When V_O with added N near the a-SiO2/a-InGaZnO4 interface (0.8 angstroms inside the InGaZnO4 (amorphous) from interface 1) is calculated with HISS (remark: one site in one model; a lower structure may be missing; the passivant doesn't stay bonded at the defect; includes a wider rearrangement of the stack; an unsure charge correction; its depth differs with its charge; not checked against measurements), the binding energy (positive if bound) relative to a free N atom (Fermi level at the VBM of amorphous InGaZnO4) is 7.63 eV and the binding energy (positive if bound) relative to a free N atom (Fermi level at mid-gap of amorphous InGaZnO4) is 4.08 eV.